Simulation summary

Compound, Symmetry, Case, Functional, Remark, Result
olivine-type Ca2GeO4, -, Ge-site Sb, DD-RSH-CAM, -, emission width at 300 K (hole capture at charge 0) 0.87 eV
BaSrAuGe2Si, Fmmm, 197Au Mössbauer spectrum, r2SCAN meta-GGA, -, quadrupole splitting (Au) 3.86 mm/s; field gradient Vzz (Au) 36.1 ×10²¹ V/m²; field gradient's asymmetry (Au) 0.22
strontium platinum antimonide (Sr2Pt2Sb), Immm, -, r²SCAN+rVV10, -, field gradient Vzz (Pt) 36.4 ×10²¹ V/m²; field gradient's asymmetry (Pt) 0.48
PtAg3 intermetallic, C2/m, -, r2SCAN meta-GGA, -, field gradient Vzz (Pt) -7.65 ×10²¹ V/m²; field gradient's asymmetry (Pt) 0.29
Sc3MgIr2 intermetallic, P4/mmm, -, r2SCAN meta-GGA, -, quadrupole coupling size (Ir) 157 MHz; highest NQR line (Ir) 78.3 MHz
iron ruthenium iridium germanide (FeRuIrGe), F-43m, -, r2SCAN meta-GGA, -, shear modulus 89.5 GPa; Young's modulus 239 GPa; universal anisotropy index 0.17
Ir4PdAl5 intermetallic, P4/mmm, -, r2SCAN meta-GGA, -, colour CIELAB (a*) 3
SrIrPdGaSn, P4/nmm, 193Ir Mössbauer parameters, r2SCAN meta-GGA, -, quadrupole splitting (Ir) 3.39 mm/s; field gradient Vzz (Ir) 22.0 ×10²¹ V/m²; field gradient's asymmetry (Ir) 0.00
FeCo4Pt3, Immm, -, r²SCAN + SOC, -, "orbital moments (spins along a, Fe) 0.076 μB; orbital moments (spins along b, Fe) 0.085 μB"
La2Pt2O5, P42/m, -, r2SCAN meta-GGA, -, hole polaron mass 11 m_e
gadolinium bismuth vanadium oxide (GdBiV2O8), I-4m2, -, r²SCAN + SOC, -, magnetic anisotropy constant 0.15 MJ/m³; magnetic anisotropy energy 0.16 meV per magnetic atom
R-3c RhF3(10-14) on P21/c Ba3As14(010), -, -, r²SCAN+rVV10, -, interface dipole 2.27 eV
Hf2V3Pt intermetallic, R-3m, -, r2SCAN meta-GGA, -, lowest plasmon 17.98 eV
TlErP2Se6, P21, -, r²SCAN+rVV10, -, "rms displacement at 298 K (P, a) 0.098 Å; rms displacement at 298 K (P, b) 0.099 Å; rms displacement at 298 K (P, c) 0.103 Å; rms displacement at 298 K (Se, a) 0.115 Å; rms displacement at 298 K (Se, b) 0.120 Å; rms displacement at 298 K (Se, c) 0.117 Å"
SnGeTe2, Pnma, electrons, r²SCAN + SOC, "The undoped crystal's own electrons and holes change the coefficient by 10 μV/K or more up to 10¹⁸ per cm³ at 300 K, up to 10¹⁹ at 600 K and up to 10²⁰ at 900 K, and the second set's often at heavier doping and lower temperature too. Those values hang on the gap, and on giving electrons and holes the same relaxation time. r2SCAN usually makes a gap too narrow. HSE06 gives these bands a gap of 0.47 eV", "highest power factor over relaxation time (with a coefficient of at least 100 microvolt per K, 300 K) 7.3 ×10¹⁰ W/(m K² s); highest power factor over relaxation time (with a coefficient of at least 100 microvolt per K, 900 K) 48 ×10¹⁰ W/(m K² s)"
CaFe2Ga intermetallic, Pmma, -, r²SCAN + SOC, -, "orbital moments (spins along c, Ga) 0.003 μB; orbital moments (spins along a, Ga) -0.004 μB"
Sr3Al intermetallic, P4/mmm, -, r2SCAN meta-GGA, -, states at Fermi level 0.37 per eV per atom; unenhanced Sommerfeld coefficient 3.48 mJ/(mol K²)
barium hafnium titanium oxide (Ba2HfTiO6), P4mm, Hf-on-Ba antisite, r²SCAN with HSE06 band edges, further charges may be stable, transition level below conduction band (+2/+1) 0.43 eV
Ti3Fe2Ru intermetallic, P4/mmm, -, r²SCAN + SOC, -, magnetic anisotropy constant -0.13 MJ/m³; magnetic anisotropy energy -0.022 meV per magnetic atom
Ca2Pd3AgSn4, P-4m2, -, r2SCAN meta-GGA, -, elastic constant (C44) 5.5 GPa
BSeF, R3m, -, r²SCAN+rVV10, -, rms displacement along one axis at 0 K (B) 0.060 Å; rms displacement along one axis at 0 K (Se) 0.042 Å; rms displacement along one axis at 0 K (F) 0.072 Å
rubidium mercury fluoride (RbHgF), P4/nmm, -, r²SCAN+rVV10 shifted to the HSE06 gap, -, direct absorption at 589 nm 19 per μm
Ni2AuAl intermetallic, P4/mmm, 197Au Mössbauer parameters, r2SCAN meta-GGA, -, quadrupole splitting (Au) -1.51 mm/s; field gradient Vzz (Au) -14.2 ×10²¹ V/m²; field gradient's asymmetry (Au) 0.00
lithium barium mercury fluoride (LiBaHgF6), P312, -, r2SCAN meta-GGA, -, field gradient Vzz (Hg) 3.30 ×10²¹ V/m²; field gradient's asymmetry (Hg) 0.00; quadrupole coupling size (Hg) 30.9 MHz; highest NQR line (Hg) 15.5 MHz
Ca3N2, R-3c, "S on N's site, in the growth that favours it most", r²SCAN with HSE06 band edges, further charges may be stable, formation energy with Fermi level in mid gap 0.29 eV
benitoite-type BaSnSi3O9, -, "Si-on-Sn antisite, under the most favorable growth conditions for the defect", r²SCAN with HSE06 band edges, -, formation energy with Fermi level in mid gap 0.79 eV
HfNiIrZn intermetallic, I-4m2, 193Ir Mössbauer parameters, r2SCAN meta-GGA, -, quadrupole splitting (Ir) 0.47 mm/s; field gradient Vzz (Ir) 3.05 ×10²¹ V/m²; field gradient's asymmetry (Ir) 0.00
nickel platinum antimonide (Ni8Pt2Sb), C2/m, -, r2SCAN meta-GGA, -, field gradient Vzz (Pt) 3.80 ×10²¹ V/m²; field gradient's asymmetry (Pt) 0.67
Ta4FeGe, P4/mcc, -, r²SCAN + SOC, -, magnetic anisotropy constant -4.47 MJ/m³; magnetic anisotropy energy -2.7 meV per magnetic atom
magnesium palladium platinum oxide (MgPdPt2O6), Cmmm, "Pt-on-Pd antisite, in equilibrium with the host's decomposition products", r²SCAN with HSE06 band edges, further charges may be stable, formation energy with Fermi level at valence band top (charge +1) 0.50 eV; formation energy with Fermi level at valence band top (charge 0) 0.01 eV
α-SnS, Pnma, -, HSE06 + SOC, -, "undoped Seebeck coefficient (c, 300 K) -867 μV/K"
palladium gold phosphide (Pd5AuP), P4/mmm, 197Au Mössbauer parameters, r2SCAN meta-GGA, -, quadrupole splitting (Au) 0.73 mm/s; field gradient Vzz (Au) 6.86 ×10²¹ V/m²; field gradient's asymmetry (Au) 0.00